Computed values

## trigonal Cs₃GdO₈V₂ (space group P3̄m1)
r2SCAN results
spontaneous magnetization: 0.30 T

## triclinic La₃Mo₁₄O₃₀ (space group P1)
r²SCAN+U results
nearest-neighbour Mo–O distance: 1.85 Å
nearest-neighbour La–O distance: 2.32 Å

## orthorhombic IrTa₆W₅ (space group Immm)
r2SCAN results
⟨ε2^inter⟩ (800–2500 nm): 44

## tetragonal GeZn₂Zr (space group P4/mmm)
r2SCAN results
remark: metallic, and in good metals electrons carry most of the heat
electronic heat conductivity λe at 300 K by the Wiedemann–Franz–Lorenz law: 69 W/m·K
B/G: 1.75
longitudinal sound velocity vL: 5.14 km s⁻¹
speed of sound (transverse waves): 2.93 km s⁻¹
vm: 3.25 km s⁻¹
ΘD: 381 K
amorphous limit of the lattice thermal conductivity: 0.95 W/m·K

## monoclinic Ag₃Cl₂Te₂ (space group C2/m)
r²SCAN+rVV10 results
imaginary part of the interband dielectric function at 0.5 eV: 5.7
imaginary part of the interband dielectric function at 0.75 eV: 2.2
imaginary part of the interband dielectric function at 1 eV: 2.7
imaginary part of the interband dielectric function at 1.25 eV: 4.5
imaginary part of the interband dielectric function at 1.5 eV: 5.1
imaginary part of the interband dielectric function at 2 eV: 2.8

## rhombohedral Cr₂Ni₃O₂₄P₆Ti (space group R3)
r²SCAN+U results
ωp: 0.29 eV
rms electron group velocity at EF: 0.41 ×10⁵ m/s
ρ0 × λ: 245 ×10⁻¹⁶ Ω m²
lowest plasma frequency ωp: 0.22 eV
ωp,max: 0.33 eV
resistivity scaling figure of merit ρλ for the best axis: 206 ×10⁻¹⁶ Ω m²

## Na3YBi2S6 (space group C2/m)
r2SCAN results
heat of formation: -1.30 eV per atom

## La2Au3Al4Ge (space group P-4m2)
r2SCAN results
unscreened Drude plasma energy: 4.35 eV
minimum unscreened plasma energy over polarizations: 2.98 eV
energy of the lowest-lying plasmon: 12.91 eV
solar-weighted absorptance of an optically thick sample: 40 %
visible light transmittance of a 10 nm film: 23 %
hyperbolic bandwidth: 0.00 eV